Computed values

compound	space group	system	method	remark	result
Ru₂Al₃	I4/mmm	scandium on the aluminum site, energetically preferred site among the inequivalent ones	DFT-r2SCAN	not checked against measurements	solution energy (against bulk Sc and bulk Al) 0.10 eV
pentatitanium trisilicide (Ti₅Si₃)	P6₃/mcm	antimony on the silicon site	optB86b-vdW on r2SCAN geometries	not checked against measurements	solution energy (against bulk Sb and bulk Si) 0.95 eV
an extra Tl atom in amorphous Al2O3	-	charge +2, Fermi level at mid-gap, mean over cells' lowest sites	PBEsol on r2SCAN geometries	not checked against measurements; a learned potential made the glass; charge or spin leaves the guest in some cells; the glass settled further in some cells; this method may prefer other sites	solution energy (against bulk Tl) 2.83 eV; solution energy (against a free Tl atom) 0.44 eV
lithium interstitial in amorphous WSi₂	-	inserted into the largest voids, then relaxed, average over sites	RPBE on r2SCAN geometries	not checked against measurements; a learned potential made the glass	solution energy (against bulk Li) -0.41 eV
zirconium diboride (ZrB₂)	P6/mmm	zinc on the boron site, Δμi ≤ 0 and vacancy E_f ≥ 0 as the only bounds on the rich limits, no limits from other compounds	DFT-r2SCAN	not checked against measurements; may not be converged with the cell's size	solution energy (Zr-rich, Zn from bulk Zn) 1.17 eV; solution energy (B-rich, Zn from bulk Zn) 2.77 eV
cobalt interstitial in amorphous AlN	-	q = +3, EF = Eg/2 above the VBM, average of the lowest-energy sites of all cells	DD-PBE0 on r2SCAN geometries	not checked against measurements; a learned potential made the glass; charge or spin leaves the guest in some cells	solution energy (against a free Co atom) -0.31 eV
tantalum mononitride (TaN)	P6̄2m	manganese on the nitrogen site, Δμi ≤ 0 and vacancy E_f ≥ 0 as the only bounds on the rich limits, no limits from other compounds	DFT-r2SCAN	not checked against measurements; may not be converged with the cell's size	solution energy (Ta-rich, Mn from bulk Mn) 4.71 eV; solution energy (N-rich, Mn from bulk Mn) 7.41 eV
iridium monosilicide (IrSi)	Pnma	interstitial platinum atom	RPBE on r2SCAN geometries	not checked against measurements; it pushes an atom of Ir off its site	solution energy (against bulk Pt) 1.57 eV
vanadium aluminum carbide (V₂AlC)	P6₃/mmc	yttrium on the aluminum site	optB86b-vdW on r2SCAN geometries	not checked against measurements	solution energy (against bulk Y and bulk Al) 2.07 eV
RhAl	Pm-3m	Ti on Rh's site, rich limits set by the pure elements or spontaneous vacancies, ignoring other compounds	RPBE on r2SCAN geometries	not checked against measurements	solution energy (Rh-rich, Ti from bulk Ti) 1.98 eV; solution energy (Al-rich, Ti from bulk Ti) 0.39 eV
titanium monosilicide (TiSi)	Pnma	iron on the titanium site, Δμi ≤ 0 and vacancy E_f ≥ 0 as the only bounds on the rich limits, no limits from other compounds	PBEsol on r2SCAN geometries	not checked against measurements	solution energy (Ti-rich, Fe from bulk Fe) 2.21 eV; solution energy (Si-rich, Fe from bulk Fe) 0.50 eV
niobium diboride (NbB₂)	P6/mmm	iron on the boron site	RPBE on r2SCAN geometries	not checked against measurements	solution energy (against bulk Fe and bulk B) 0.92 eV
PtAl2	Fm-3m	B trapped at a vacancy of Pt, B next to 8 Al, including the vacancy's formation, B taken from B2H6 with release of H2, removed Pt referred to the pure element	RPBE on rescaled r2SCAN geometries	not checked against measurements	solution energy (without zero-point energy) 2.75 eV; solution energy (with zero-point energy from r2SCAN) 2.39 eV
titanium disilicide (TiSi₂)	Cmcm	niobium on the silicon site, most favorable crystallographically distinct site, rich conditions limited only by the pure elements or spontaneous vacancies, no other intermetallics or compounds included	RPBE on r2SCAN geometries	not checked against measurements	solution energy (Ti-rich, Nb from bulk Nb) 0.24 eV; solution energy (Si-rich, Nb from bulk Nb) 0.93 eV
rhodium interstitial in amorphous As₂Se₃	-	q = +1, EF = Eg/2 above the VBM, average of the lowest-energy sites of all cells	r2SCAN+rVV10 on r2SCAN geometries	not checked against measurements; a learned potential made the glass; the guest binds to a flaw of the glass in some cells	solution energy (against bulk Rh) -0.43 eV; solution energy (against a free Rh atom) -6.21 eV
nickel disilicide (NiSi₂)	Fm3̄m	V_Ni–N complex, N neighboring 3 Si, incl. Ni vacancy formation, μ_N from NH₃ with H₂ as product, μ_Ni from pure Ni	r2SCAN+rVV10 on rescaled r2SCAN geometries	not checked against measurements	solution energy (without zero-point energy) 3.70 eV; solution energy (with zero-point energy from r2SCAN) 3.29 eV
zirconium monocarbide (ZrC)	Fm3̄m	platinum on the carbon site	optB86b-vdW on r2SCAN geometries	not checked against measurements	solution energy (against bulk Pt and diamond) 3.40 eV
amorphous WO3	-	one Ar atom, at one cell's lowest site, centred 3.15 Å from the nearest atom of the undisturbed glass, closest contact Ar to O 3.19 Å	PBE0-D3(BJ) on r2SCAN+rVV10 geometries	not checked against measurements; a learned potential made the glass; its cells are open ones, with large voids	solution energy (from the free gas, negative if bound) -0.24 eV
TaC	Fm-3m	Sb on C's site	RPBE on r2SCAN geometries	not checked against measurements; may not be converged with the cell's size	solution energy (against bulk Sb and diamond) 8.23 eV
ScAl	Pm3̄m	platinum on the scandium site	RPBE on r2SCAN geometries	not checked against measurements; may not be converged with the cell's size	solution energy (against bulk Pt and bulk Sc) -0.81 eV
tantalum interstitial in amorphous Si₃N₄	-	q = +2, EF = Eg/2 above the VBM, average of the lowest-energy sites of all cells	r2SCAN+rVV10 on r2SCAN geometries	not checked against measurements; a learned potential made the glass; the guest binds to a flaw of the glass in some cells	solution energy (against bulk Ta) 1.95 eV; solution energy (against a free Ta atom) -6.35 eV
VN	P-6m2	Cl trapped at a vacancy of N, Cl next to 6 V and 8 N, including the vacancy's formation, Cl taken from HCl with release of H2, removed N referred to the pure element	RPBE on rescaled r2SCAN geometries	not checked against measurements	solution energy (without zero-point energy) 4.89 eV; solution energy (with zero-point energy from r2SCAN) 4.93 eV
iridium interstitial in amorphous La₂O₃	-	total cell charge 0, mean over cells of the lowest-energy site	HSE06 on r2SCAN geometries	not checked against measurements; a learned potential made the glass; charge or spin leaves the guest in some cells; the glass settled further in some cells	solution energy (against a free Ir atom) -4.40 eV
Ni3Al	Pm-3m	I trapped at a vacancy of Ni, I next to 11 Ni and 1 Al, one Al atom moved from its own site to a site of Ni, including the vacancy's formation, I taken from HI with release of H2, removed Ni referred to the pure element	r2SCAN+rVV10 on rescaled r2SCAN geometries	not checked against measurements; run without spin, though r2SCAN would give the crystal moments	solution energy (without zero-point energy) 2.88 eV; solution energy (with zero-point energy from r2SCAN) 2.90 eV
platinum interstitial in amorphous HfO₂	-	total cell charge 0, mean over cells of the lowest-energy site	DFT-r2SCAN	not checked against measurements; a learned potential made the glass; the glass settled further in some cells	solution energy (against bulk Pt) 2.09 eV; solution energy (against a free Pt atom) -3.58 eV
molybdenum interstitial in amorphous MgAl₂O₄	-	q = +3, EF = Eg/2 above the VBM, average of the lowest-energy sites of all cells	PBEsol on r2SCAN geometries	not checked against measurements; a learned potential made the glass	solution energy (against bulk Mo) 3.19 eV; solution energy (against a free Mo atom) -3.93 eV
NbSi2	P6222	Ca on Si's site, rich limits set by the pure elements or spontaneous vacancies, ignoring other compounds	PBEsol on r2SCAN geometries	not checked against measurements	solution energy (Nb-rich, Ca from bulk Ca) 2.48 eV; solution energy (Si-rich, Ca from bulk Ca) 3.47 eV
Ti₂CN	I4₁/amd	yttrium on the titanium site, chemically ordered alloy	optB86b-vdW on r2SCAN geometries	not checked against measurements	solution energy (against bulk Y and bulk Ti) 2.26 eV
Sr interstitial in hydrogenated amorphous silicon (a-Si:H, 10 at.% H)	-	total cell charge 0, mean over cells of the lowest-energy site	r2SCAN+rVV10 on r2SCAN geometries	not checked against measurements; a learned potential made the glass; the glass settled further in some cells	solution energy (against bulk Sr) -2.10 eV; solution energy (against a free Sr atom) -4.07 eV
OsAl	Pm3̄m	gallium on the osmium site	RPBE on r2SCAN geometries	not checked against measurements	solution energy (against bulk Ga and bulk Os) 0.47 eV
Ta₂AlC	P6₃/mmc	calcium on the aluminum site	DFT-r2SCAN	not checked against measurements	solution energy (against bulk Ca and bulk Al) 2.73 eV
dinickel silicide (Ni₂Si)	Pnma	antimony on the silicon site	DFT-r2SCAN	not checked against measurements	solution energy (against bulk Sb and bulk Si) 2.22 eV